Computed values

With PBEsol, we obtain for a neutral Te-on-Cd antisite in zinc-blende CdTe (F-43m) (32-atom cell) a mean outward NN displacement Δr around the defect of 0.170 Å and a maximum displacement of a host atom from its unrelaxed position of 0.290 Å.
Calculations on a V(Se)^{×} center in ordered LiInSe0.5S1.5 (C2) (48-atom cell) with r²SCAN yield a mean outward NN displacement Δr around the defect of -0.103 Å and a maximum displacement of a host atom from its unrelaxed position of 0.564 Å.
Calculations on a V(Se)^{×} center (site 2 of 2) in ordered PbSe0.75Te0.25 (R-3m) (32-atom cell) with PBEsol yield a mean outward NN displacement Δr around the defect of -0.064 Å and a maximum displacement of a host atom from its unrelaxed position of 0.137 Å.
With PBE, we obtain for an Al(Ga)^{×} center (site 3 of 4) in InGa4AlSb6 (P3m1) (36-atom cell) a mean outward NN displacement Δr around the defect of 0.003 Å and a maximum displacement of a host atom from its unrelaxed position of 0.005 Å.
Calculations on a V(Al)^{×} center (site 1 of 2) in thiogallate-type CdAl2Se4 (35-atom cell) with r²SCAN yield a mean outward NN displacement Δr around the defect of -0.460 Å and a maximum displacement of a host atom from its unrelaxed position of 0.895 Å.
Calculations on a V(Nb)^{×} center in TiNbRu2 (Fm-3m) (32-atom cell) with PBEsol yield a mean outward NN displacement Δr around the defect of -0.004 Å and a maximum displacement of a host atom from its unrelaxed position of 0.108 Å.
Calculations on a Ta(Ti)^{×} center in TiTaNbC3 (Cm) (under +0.75% of biaxial strain in the (10-10) plane, 24-atom cell) with LDA yield a mean outward NN displacement Δr around the defect of 0.015 Å and a maximum displacement of a host atom from its unrelaxed position of 0.018 Å.
Calculations on a V(Pd)^{×} center in orthorhombic PdSe2 (Pbca) (24-atom cell) with rVV10 yield a mean outward NN displacement Δr around the defect of 0.008 Å and a maximum displacement of a host atom from its unrelaxed position of 0.070 Å.